Task: estimate the PET-OMat-S (machine-learned potential) result for GaScN2 (space group No. 123) (on the lattice of ScInN2).
Answer: second-order elastic constant C44 131.3 GPa

Task: estimate the GGA-PBE result for In2Pt (space group No. 225).
Answer: second-order elastic constant C44 27.81 GPa

Task: estimate the PET-OMat-S (machine-learned potential) result for Ag4Se3 (space group No. 166).
Answer: second-order elastic constant C44 13.78 GPa

Task: estimate the GGA-PBE result for B1 SiC.
Answer: second-order elastic constant C44 298.0 GPa, Voigt-Reuss-Hill Poisson ratio ν_VRH 0.183, aggregate compressional wave velocity V_P 11.29 km/s, shear sound speed (polycrystalline) 7.034 km/s and Debye temperature from elastic constants 1138 K
As measured, SiC (3C, F-43m) has a Debye temperature of 1200 K (quoted as acoustic-phonon Debye temperature, approximate). As measured, SiC (P63mc) has a Poisson's ratio of 0.17 (ceramic, X-ray elastic constant from (2.0.15) plane, sintered, textured, X-ray diffraction under bending). As measured, SiC (phase not stated) has a longitudinal speed of sound of 12000 m/s (ceramic, sintered, typical value) and a transverse speed of sound of 7750 m/s, or 7.75 km/s (ceramic, ultrasonic pulse-echo).

Q: What does PET-OMat-S (machine-learned potential) give for Sn2CoCu4Ag (space group No. 160)?
A: The second-order elastic constant C44 is 17.31 GPa.

Q: What does PET-OMat-S (machine-learned potential) give for MgTiHg6 (space group P-6m2)?
A: The second-order elastic constant C44 is 13.28 GPa, the Voigt-Reuss-Hill Poisson ratio ν_VRH is 0.379, the aggregate compressional wave velocity V_P is 2.406 km/s, the shear sound speed (polycrystalline) is 1.061 km/s and the Debye temperature from elastic constants is 127.5 K.

Task: estimate the SevenNet-l3i5+D3(BJ) (machine-learned potential) result for In4Se3S (space group No. 156).
Answer: second-order elastic constant C44 7.38 GPa

Q: What does PET-OMAD-S (machine-learned potential) give for Cd4CuAuLi2 (space group No. 160)?
A: The second-order elastic constant C44 is 17.48 GPa, the Voigt-Reuss-Hill Poisson ratio ν_VRH is 0.369, the aggregate compressional wave velocity V_P is 3.144 km/s, the shear sound speed (polycrystalline) is 1.431 km/s and the Debye temperature from elastic constants is 187.3 K.